Crystal; System; Method; Remark; Result
amorphous SiO2 with 4.1 OH per nm², carrying the product of O-H* + MoOCl4 → O-MoOCl3* + HCl; reaction MoOCl3* + H2 → MoHOCl2* + HCl, cell footprint 1.45 nm²; rev-vdW-DF2//r2SCAN+rVV10; "not checked against measurements; one patch of a glass that a learned potential made; the slab has a lower form"; "reaction barrier from the adsorbed state 1.26 eV; TS energy relative to separated reactants 1.24 eV; reaction energy before product desorption, relative to the separated reactants 0.66 eV; overall reaction energy, separated reactants to separated products 1.02 eV; reaction energy for desorption of the gaseous product 0.35 eV"
Si(111), with one OH on each top Si atom; etch step (*Si)3Si(OH) + HF(g) → (*Si)3SiF + H2O(g) (HF replacing OH), simulation cell with a 1.15 nm² cross-section parallel to the surface; ωB97M-V//r2SCAN+rVV10; r2SCAN+rVV10 missed its lab check on barriers; "energy barrier from the adsorbed state 0.78 eV; TS energy relative to separated reactants 0.10 eV; reverse barrier from the adsorbed products 0.70 eV"